Compound; Space group; System; Method; Remark; Result
restructured bare (0001)-oriented beta-Si₃N₄ surface after exchanging 5.3 × 10¹⁴ N atoms/cm² for 3 F apiece; -; removal of one surface atom as SiF4(g), lateral cell area of 1.50 nm²; RPBE//r2SCAN+rVV10; "not checked against measurements; a rebuilt layer, which a real surface needn't reach; an upper bound"; E_removal (easiest site found, any ligands from the surface) 0.58 eV
the reaction CH3C(O)CHCHCHCH* → CH3C(O)CHCCHCH* + H* on Ir(111); -; -; rev-vdW-DF2; -; "TS C···H distance (bond cleavage) 1.41 angstrom; magnitude of the imaginary frequency at the transition state in the rigid-slab approximation 658 cm-1; net Bader charge of the adsorbate at the transition state -0.51 e; ZPE(TS) − ZPE(reactant state) -0.14 eV"
the reactant complex of the gas-phase reaction Hf(N(CH3)2)3Cp + C6H5OH → Hf(OC6H5)(N(CH3)2)2Cp + HN(CH3)2; -; "singlet; second reactant: a molecular model of a phenolic hydroxyl; surface modeled: an oxidised carbon mask, or a resist"; ωB97X-D3(BJ); -; "r(H–N) for the bond made in the reaction 1.86 angstrom; hydrogen-nitrogen bond order from Mayer analysis for the bond that the reaction forms 0.07"
Zr-substituted brookite TiO₂ (4 Zr replacing Ti per 8 formula units); -; one quasirandom arrangement, vanishing stress tensor, sp. gr. P1; HSE06 on r2SCAN+rVV10 geometries; "not checked against measurements; the brookite cell is partly reconstructed; the brookite cell's phonons weren't tested"; calculated band gap 4.46 eV
the reaction SiH3CH2CHCH2* → SiH2CH2CHCH2* + H* on Ni/Si-terminated NiSi(111); -; -; harmonic transition-state theory on RPBE//rev-vdW-DF2; -; "log10 k_fwd (s⁻¹) at 200 °C 7.5; log10 k_fwd (s⁻¹) at 300 °C 8.2; log10 k_fwd (s⁻¹) at 400 °C 8.7; common logarithm of the rate constant of the back reaction in s⁻¹ per site, at 300 °C and unit coverages 2.0; log10 of the probability of reaction per surface impingement from the gas at 300 °C -4.3"
YOsB₄; Pbam, orthorhombic; at the r2SCAN equilibrium geometry, lattice constants ordered c < a < b; GGA-PBEsol; -; v_F (Fermi-surface average) 4.98 ×10⁵ m/s
amorphous SiO2 with 4.1 OH per nm²; -; "reaction O-[C3H9Si]* + Hf(MeCp)2Me2 → O-Hf(MeCp)2Me* + [C3H9Si]Me (Hf(MeCp)2Me2 = dimethylbis(methylcyclopentadienyl)hafnium) at a full inhibitor layer of (dimethylamino)trimethylsilane (bound by SiMe3(NMe2) + H* → SiC3H9* + C2H7N; 2.8 per nm²), less one molecule per cell,, 1.45 nm² cell"; ωB97M-V//r2SCAN+rVV10; "not checked against measurements; a higher saddle may lie on the way; from a constrained structure, not a true saddle; one patch of a glass that a learned potential made; the slab has a lower form"; "energy of the transition state with respect to the separated reactants 2.38 eV; activation barrier from the adsorbed state 3.33 eV"
F_O defect in a-In-Zn-O (In/Zn = 1/2); -; q = +1, fluoride, d(F–Zn) = 2.10 Å, d(F–In) = 2.24 Å, 2.41 Å; r²SCAN; a learned potential made the glass; "ω_max of the defect (harmonic, host fixed) 352 cm-1; Bader charge of that F -0.81 e"
Si(001)-(2×1) surface terminated with hydrogen except at the reaction site; -; "band of the rock of SiH2 bonded to C and Cl (mixed with the antisymmetric Si-C stretch of C bonded to four Si; skeletal bend at Si bonded to C, Cl and two Si; one mode per cell) at the reacting site after the step SiH2Cl2(g) → SiH2Cl* + Cl* (at the two atoms of one dimer (bare Si and bare C)), lateral cell size 2.4 nm²"; rev-vdW-DF2; "not checked against measurements; the product may have lower forms"; IR band intensity per simulation cell (electric field along the surface normal) 0.0 km/mol
gas-phase reaction SiEtCl3 → SiEtCl2 + Cl; -; -; PBE0-D3(BJ); -; "bond-breaking enthalpy at 298 K 456.4 kJ/mol; ΔS_rxn at 298 K and 1 bar 141 J/(mol K)"
dissociative electron attachment to gas-phase BCl₂I yielding BClI⁻ + Cl; -; -; ωB97M-V//ωB97X-D3(BJ); not checked against measurements; thermodynamic energy threshold E_thr at 0 K 3.34 eV
ordered Hf₀.₅Zr₀.₅O₂; Pc, monoclinic; oxygen-site vacancy (V_O), at an O site coordinated by 2 Hf and 2 Zr (mean distance 2.19 Å), magnetic moment 1 μB in charge state +1 and 0 μB in charge state 0, metastable configuration in charge state +1; HISS; such values missed their lab check; "vertical photoluminescence energy for electron capture at charge +1 0.97 eV; vertical absorption energy for exciting an electron from the defect at charge 0 to the conduction band 3.05 eV"
SiHMe3 adsorbed on bare monoclinic HfO2(-111); -; 0.76 intact molecules per nm²; RPBE-D3//r2SCAN+rVV10; not checked against measurements; adsorption energy (negative if bound) -0.79 eV
wurtzite AlN alloyed with Sc at 33.3% of the cation sites; -; (0001) film, +1% biaxial strain, one Al₃₂Sc₁₆N₄₈ SQS, single-domain; LDA; not checked against measurements; "piezoelectric coefficient e33 3.32 C/m²; piezoelectric coefficient e31 -0.84 C/m²; piezoelectric coefficient e15 -0.19 C/m²; piezoelectric modulus e31,f of a laterally clamped film -3.74 C/m²"
the gas-phase protolysis ZnCl2 + CH3OH → Zn(CH3O)Cl + HCl; -; -; collision-limit rate theory on CCSD(T)//ωB97X-D3(BJ); "the same calculation in ωB97M-V missed its lab check on rates; no saddle was found, and the real rate may be far lower"; "upper limit to log₁₀ k at 100 °C (high-pressure limit, k in cm³ molecule⁻¹ s⁻¹) -21.9; upper limit to log₁₀ k at 200 °C (high-pressure limit, k in cm³ molecule⁻¹ s⁻¹) -19.1; upper limit to log₁₀ k at 300 °C (high-pressure limit, k in cm³ molecule⁻¹ s⁻¹) -17.4; upper limit to log₁₀ k at 400 °C (high-pressure limit, k in cm³ molecule⁻¹ s⁻¹) -16.1"
4H-SiC; P6₃mc, hexagonal; carbon-fluorine pair (C_Si–F_C), 4H polytype, charge -1, Cs symmetry, local vibrational mode: the only one, mostly of atoms other than the defect's C and F, in a phonon gap; HSE06 at r2SCAN's lattice; its lab check passed, but had no case like this; harmonic frequency ω 733 cm-1
diamond-cubic Ge; -; substitutional platinum dopant (Pt_Ge), net spin moment: 0 μB for charge 0, 1 μB for charge -1; DD-r2SCAN; "the spin is unsure; such values missed their lab check"; full width at half maximum of the emission band at 0 K for electron capture at charge 0 0.04 eV
graphene-supported Ta_5 cluster; -; lowest-energy 3D or upright configuration; r2SCAN+rVV10; -; "r_min(Ta-Ta) within the cluster 2.61 angstrom; shortest interatomic distance to C in the surface 2.33 angstrom; Σq_Bader over the cluster atoms 1.91 e; net spin magnetisation of the cluster by Hirshfeld partitioning 1.6 Bohr magnetons; E_adh, frozen free-cluster reference (positive = bound) 3.72 eV"
gas-phase reaction CrI3 → CrI2 + I; -; -; a collision-limit estimate on CCSD(T)//PBE0-D3(BJ); "not checked against measurements; a large T1 diagnostic; the program warned about an electronic state"; "upper-limit estimate of log10(k_∞ / s⁻¹) at T = 200 °C 2.7; upper-limit estimate of log10(k_∞ / s⁻¹) at T = 300 °C 5.2; upper-limit estimate of log10(k_∞ / s⁻¹) at T = 400 °C 6.9"
α-Al₂O₃; R3̄c, rhombohedral; carbon-germanium pair (C_Al–Ge_Al), charge +2, atom: O with 1 C at 1.30 Å and 1 Al at 2.02 Å, 1.3 Å from the defect; HSE06 ΔSCF on r2SCAN geometries; such values missed their lab check; ΔE_B(O 1s) relative to the perfect crystal 3.16 eV
gaseous CoH(CO)3; -; name: tricarbonylhydridocobalt; binary-encounter-Bethe (BEB) theory on Hartree-Fock orbitals with an ωB97M-V threshold; "not checked against measurements; its ionization threshold is unsure; Hartree-Fock's electronic state may differ from DFT's"; "total EI cross section (8 eV) 0.0781 Å²; total EI cross section (10 eV) 0.404 Å²; total EI cross section (12 eV) 0.733 Å²; total EI cross section (15 eV) 1.39 Å²; total EI cross section (20 eV) 2.77 Å²; total EI cross section (30 eV) 6.11 Å²"
splitting of surface-bound CH₃C(CH₂)CH₃ into surface-bound CH₃C(CH)CH₃ and one hydrogen adatom on the (001) face of beta-Mo₂N terminated by molybdenum and nitrogen; -; -; harmonic transition-state theory on RPBE//rev-vdW-DF2; -; "log10 k_fwd (s⁻¹) at 200 °C 7.1; log10 k_fwd (s⁻¹) at 300 °C 8.0; log10 k_fwd (s⁻¹) at 400 °C 8.7; common logarithm of the rate constant of the back reaction in s⁻¹ per site, at 300 °C and unit coverages 7.4; log10 of the probability of reaction per surface impingement from the gas at 300 °C -8.6"
Sc₂Ni₂In; P4/mbm, tetragonal; cell and coordinates from the r²SCAN meta-GGA; LAK; -; "product of bulk resistivity and electron mean free path for current along a, with constant mean free path 28.0 ×10⁻¹⁶ Ω m²; ρ₀λ product along c (constant mean free path approximation) 10.9 ×10⁻¹⁶ Ω m²; ρλ (constant λ, from direction-averaged σ) 18.3 ×10⁻¹⁶ Ω m²"
potassium–rhodium neutral-atom pair in isolation; -; lowest state found, referenced to the free atoms; scalar-relativistic LDA; not checked against measurements; "pair potential V(r) at r = 1.2 Å 40.68 eV; pair potential V(r) at r = 1.3 Å 24.43 eV; pair potential V(r) at r = 1.4 Å 13.92 eV; pair potential V(r) at r = 1.5 Å 7.197 eV; pair potential V(r) at r = 1.6 Å 3.007 eV; pair potential V(r) at r = 1.8 Å -0.910 eV"
antipolar Pbca Hf₀.₅Zr₀.₅O₂ co-doped with 12.5% Gd and 6.25% Ce on the cation sublattice and charge-compensated by 3.12% vacancies on the O sublattice; -; fully relaxed Hf₁₃Zr₁₃Gd₄Ce₂O₆₂ supercell, one special quasi-random structure; HSE06 on r2SCAN+rVV10 geometries; "not checked against measurements; the antipolar phase is strongly distorted; 4f levels left out"; calculated band gap (counting any defect levels) 3.58 eV
Cl atom adsorbed on the Si-terminated CoSi₂(111) surface; -; -; rev-vdW-DF2; -; "shortest Cl–Si bond length between adsorbate and surface 2.21 angstrom; shortest Cl–Co bond length between adsorbate and surface 2.42 angstrom"
amorphous InGaZnO₄ with 6.9 OH groups per square nanometer; -; "reaction O-H* + O-SiMe2(NMe2)* → (O)2SiMe2* + HNMe2 (later ligand exchange; following O-H* + SiMe2(NMe2)2 → O-SiMe2(NMe2)* + HNMe2; the grafted Si is bonded to one O of the surface), 1.16 nm² slab cell"; r2SCAN+rVV10; "one patch of a glass that a learned potential made; the saddle covers only part of the step"; "transition-state interatomic distance of the H–N bond made in the reaction 1.03 angstrom; transition-state interatomic distance of the Si–O bond made in the reaction 2.14 angstrom; R(O-H) in the transition-state geometry, bond broken 2.44 angstrom; R(Si-N) in the transition-state geometry, bond broken 2.05 angstrom; lower bound on the imaginary mode frequency at the first-order saddle point 92 cm-1"
clean In₂O₃(111) (bixbyite, space group Ia-3); -; "surface In atom (bonded to 5 O, and to O of the adsorbate; 1.2 Å below the adsorbate-free surface's top heavy atom; one of 2 alike) beside reacted acetic acid (split into C2H3O2 (on In) and H (on O)), adsorbate coverage of 0.56 per nm²"; r2SCAN+rVV10; other products may be lower; "length of the shortest indium–oxygen bond 2.13 angstrom; length of the longest indium–oxygen bond 2.25 angstrom; surface–adsorbate In–O bond length 2.21 angstrom"
gas-phase dissociative ionization e⁻ + Ru(CO)(CNMe) → Ru(CO) + CNMe⁺ + 2 e⁻; -; CNMe: methyl isocyanide; CCSD(T)//ωB97X-D3(BJ); "not checked against measurements; some of this molecule's thresholds have a large triples correction; a ground state's spin is unsure"; thermodynamic energy threshold E_thr at 0 K 13.24 eV
glassy phosphosilicate network of composition Si₃₂P₄O₇₄ with 0.125 P atoms per Si; -; one He atom, at one supercell's bottleneck, ringed by 12 Si, 1 P and 13 O atoms and centred 2.22 Å from the nearest atom of the empty host, with a closest He–O contact of 2.33 Å; rev-vdW-DF2 on r2SCAN+rVV10 geometries; "not checked against measurements; the glass is a bond-switching model"; "activation energy of permeability (peak of the lowest-barrier path across the glass, gas-phase reference) 0.25 eV; activation energy for diffusion, from the most stable site to the top of the easiest path through the glass 0.30 eV"
rock salt Al0.75Sc0.25N with Zr on 12.5% of the cation sites and compensating vacancies on 4.17% of the cation sites; -; stress-free, one quasi-random Al28Sc12Zr6N48 cell; GGA-PBEsol; not checked against measurements; cell length a 4.260 angstrom
an intermediate of the gas-phase reaction Hf(CH3O)3Cp + Si(NH2)4 → Hf(CH3O)3(NH2) + Si(NH2)3(cyclo[CHCHCHCHCH]); -; "singlet, with both the old and the new bonds; second reactant: a molecular model of an amino group; surface modeled: silicon nitride"; PBE0-D3(BJ)//ωB97X-D3(BJ); not checked against measurements; H_rel (298 K, separated reactants as zero) 59.4 kJ/mol